Computed values

Measurements on CaO (Fm-3m) find a formation enthalpy of -634.9 kJ/mol, or -3.29 eV/atom (cubic, 298 K). Calculations on quicklime with r2SCAN+rVV10 yield a formation energy per atom of -3.29 eV atom⁻¹.